DFT results

r²SCAN predicts that ZrHf2Se4S2 (space group Cm) has an average electron effective mass of 0.57 mₑ.
AM05 predicts that HgMg3O4 (space group P-6m2) has an average electron effective mass of 0.17 mₑ.
mBEEF gives SrK2O2 (space group P-3m1) (remark: doubtful: it relaxed to a cell whose proportions differ from the given one's by over 8%) an average electron effective mass of 0.50 mₑ.
DFT-LDA gives Pb4S3Se (space group Pmmn) an average electron effective mass of 0.35 mₑ.
MS1 gives MoMgO4 (space group C2/c) an average electron effective mass of 2.55 mₑ.
GGA-PBEsol gives Mg4CdSSe4 (space group Imm2) an average electron effective mass of 0.18 mₑ.
DFT-LDA gives PtSnTiS6 (space group P3m1) (remark: doubtful: the gap is so narrow that the bands may be inverted) an average electron effective mass of 0.81 mₑ.
vdW-DF-cx gives HfTeH2 (space group R3m) (remark: doubtful: the gap is so narrow that the bands may be inverted) an average electron effective mass of 0.28 mₑ.
r2SCAN+D3(BJ) predicts that ZnCa2PAs (space group Cmc21) has an average electron effective mass of 0.34 mₑ.
HSE predicts that SnZnAg2S2Te2 (space group Fmm2) (remark: doubtful: the gap is so narrow that the bands may be inverted) has an average electron effective mass of 0.11 mₑ.
mBJ predicts that SnPb2CaTe4 (space group P2/m) (remark: doubtful) has an average electron effective mass of 0.16 mₑ.
GGA-PBEsol predicts that PbGa2HgCl4 (space group C2/m) has an average electron effective mass of 0.35 mₑ.